| formula | symmetry | case | method | remark | defect formation enthalpy ΔHf [eV] |
|---|---|---|---|---|---|
| cubic CaMgAl4 | F-43m | V(Al) (q = 0), 48-site supercell, all Δμ = 0 relative to the elemental phases | DFT (PBEsol) | doubtful | 0.86 |
| 4H-germanium carbide | - | V(Ge) (q = 0) (site 2 of 2), 32-atom host supercell, C-rich regime | AM05 | doubtful: it includes the strain energy of another functional's geometry | 7.31 |
| monoclinic ordered Hf0.5Ti0.5SSe | Pm | Se(S) (q = 0) (next to 2 Hf and 1 Ti), 24-site supercell, all Δμ = 0 relative to the elemental phases | r²SCAN+D3(BJ) | - | 0.49 |
| rhombohedral In4NAs2Sb | R3m | V(In) (q = 0) (next to 3 As and 1 Sb), 32-site supercell, all Δμ = 0 relative to the elemental phases | r²SCAN+SOC | doubtful: it includes the strain energy of another functional's geometry | 2.57 |